Simulation summary

ωB97M-V//ωB97X-D3(BJ) gives the gas-phase ligand-exchange reaction TaF5 + SiCl(CH3)3 → TaClF4 + SiF(CH3)3 (remark: not checked against measurements) a ΔrH(298 K) of -7.4 kJ mol⁻¹, a Gibbs free energy of reaction at 100 °C and 1 bar of -10.7 kJ mol⁻¹, a Gibbs free energy of reaction at 200 °C and 1 bar of -11.4 kJ mol⁻¹, a Gibbs free energy of reaction at 300 °C and 1 bar of -12.1 kJ mol⁻¹ and a Gibbs free energy of reaction at 400 °C and 1 bar of -12.8 kJ mol⁻¹.
PW6B95-D3(BJ)//ωB97X-D3(BJ) predicts that the reaction of W(CH3)5F with HF to form W(CH3)4F2 and CH4 in the gas phase (remark: the same calculation in ωB97M-V missed its lab check on activation energies) has an activation enthalpy at 298 K relative to the separated reactants on the singlet surface of 13.1 kJ mol⁻¹.
rev-vdW-DF2 gives the reaction Co(iPr-amd)2* → Co(iPr-amd)* + iPr-amd* on Co/Si-terminated CoSi(100) precovered with 5.1 Cl per nm² (1.56 nm² cell, iPr-amd: N,N'-diisopropylacetamidinate) (remark: this method missed its lab check on clean surfaces' barriers; includes a transfer of charge that depends on the cell, and is probably overstated; the surface itself rearranges; the layer rearranges into a higher form than its reference, and a lower one may exist; a lower path may have been missed; no saddle was found on the path) an E_max(proposed path) − E(adsorbed reactant) of 1.39 eV.
r2SCAN+rVV10 predicts that a single In adatom on TiN(111) with 1 ML of O occupying the sites of the next N layer (remark: an idealized termination) has a d(ad–O), shortest, most stable site of 2.49 Å, an adsorption height at the most stable site, measured from the clean surface's topmost atom of 1.93 Å, a QTAIM (Bader) charge at the minimum-energy site of 0.84 e and a Hirshfeld spin moment (absolute value) of the adsorbed atom at its global-minimum adsorption site of 0.00 Bohr magnetons.
DFT (PBEsol) predicts that an uncharged 180° domain wall in an NbOI2-type monolayer of NbOClBr (Cl above, Br below) (started within a pair of chains, two walls per 2 cells) (remark: not checked against measurements; the wall may be at a saddle, and functionals differ widely) has a domain wall energy (negative if stripe domains are favored) of 0.73 meV/Å and a max. polar off-centering between DWs divided by the monodomain value of 0.96.
harmonic transition-state theory on r2SCAN+rVV10//rev-vdW-DF2 gives the surface step chd* → cyclo[CH2CHCHCHCHCH]* + H* on the Mo(110) surface carrying 3.6 preadsorbed N(CH3)2 per nm² (1.12 nm² cell, chd: 1,3-cyclohexadiene) (remark: the same calculation in rev-vdW-DF2 missed its lab check on clean surfaces' barriers; the layer rearranges into a higher form than its reference, and a lower one may exist; may be too fast, as any rise to the separated fragments isn't counted) a log10 kf(200 °C) in s⁻¹ of 11.7, a log10 kf(300 °C) in s⁻¹ of 12.0 and a log10 kf(400 °C) in s⁻¹ of 12.2.
DFT (r2SCAN) predicts that an O atom (bonded to 3 In and 1 Zn; to 2 In and 1 Zn without the defect; 2.95 Å from the defect) at interstitial H (charge -1; as H on metal; nearest metals In at 1.8 Å, In at 1.9 Å, In at 3.0 Å, In at 3.4 Å and Zn at 3.7 Å) in amorphous In-Zn oxide (In:Zn = 2:1) (remark: not checked against measurements; a learned potential made the glass; usually not the lowest form at this charge; includes a lasting rearrangement of the glass; without the cell's charged background, about 0.2 eV higher per unit of positive charge; with the core hole its sign may differ) has an initial-state O 1s binding energy relative to the average for oxygen in the defect-free film of 0.06 eV and an O 1s BE shift (initial state only, same atom, defective minus pristine) of 0.24 eV.
optB88-vdW//rev-vdW-DF2 gives H2* → 2 H* on acac-precovered Ru(10-15) (2.4 acac/nm²) (1.69 nm² cell, acac: acetylacetonate) (remark: the same calculation in rev-vdW-DF2 missed its lab check on clean surfaces' barriers; the clean surface's cell may differ in width) a change in transition-state energy from the clean surface, with both energies relative to the gas of 0.09 eV.
HSE06-D3(BJ) on r2SCAN+rVV10 geometries gives a bilayer of SnSSe (Se-Sn-S from the bottom) on HfSe2 in AbC CaB stacking (sites lettered from the bottom, anions in capitals, strained to a common lattice) (remark: not checked against measurements) a potential step ΔV (upper minus lower vacuum) of -262.4 mV.
DFT (r2SCAN) predicts that cleavage along the (100) plane of tetragonal intermetallic VAl3 (space group I4/mmm, no. 139) (D0₂₂-type, symmetric mixed V/Al termination, interplanar spacing at the cut 1.87 Å) (remark: not checked against measurements; r2SCAN probably overstates the clean faces' magnetism) has a relaxed W_sep (1×1 cell, total for the two surfaces) of 4.04 J/m², an unrelaxed cleavage energy (total for both faces) of 4.12 J/m², a critical cleavage stress σc for rigid separation of 29.0 GPa, a separation δ at maximum traction of 0.49 Å and a rigid decohesion energy per bond crossing the cleavage plane of 0.49 eV.
RPBE ΔSCF on r2SCAN+rVV10 geometries predicts that a surface W atom (bonded to 10 W, and to Si and Cl of the adsorbate; 0.1 Å above the adsorbate-free surface's top heavy atom) beside reacted SiCl2 (split into ClSi (on W) and Cl (on W)) on bare W(110) (coverage 0.88 per nm²) (remark: its lab check passed, but had no case like this; other products may be lower) has a BE(W 4f7/2) relative to the Fermi edge with single-line experimental calibration of 31.21 eV and a W 4f7/2 core-level shift with respect to the substrate line of -0.18 eV.
r2SCAN on HSE06 geometries predicts that a nitrogen substitutional on oxygen paired with a zirconium substitutional on lanthanum in hexagonal La2O3 (charge +3, spin 1/2, on the O site with 4 La at a mean 2.39 Å, about C1 symmetry, nucleus: La with 7 O at 2.31 to 2.94 Å and 1 N at 2.70 Å, 2.7 Å from the atom with the most spin) has a N↑ − N↓ in the atom's Voronoi cell of 0.022 electrons.